Calculated properties

With HSEsol, we obtain for an Ag2CaIn(110) slab (space group Fm-3m) (7.3 Å slab) a calculated VBM–CBM gap of 0.00 eV. With SCAN, we obtain for vanadium replacing Se in Li4O5Se (space group C2/c) (1 out of 4) a net spin magnetic moment per cell of 1 μB and a largest local spin magnetic moment μ_spin of 0.513 μB. Calculations on Se replacing Te (Se_{Te}) in I2Sr2Te (space group P-3m1) (1 out of 7) with LDA (remark: doubtful: it includes the strain energy of another functional's geometry) yield a ΔE_sub of -0.70 eV. With HSE, we obtain for an Au4NiZn3(110) slab (space group P4/mmm) (6.6 Å slab) (remark: doubtful) an average DOS within approximately ±0.2 eV of the Fermi level of 0.345 states/eV per atom.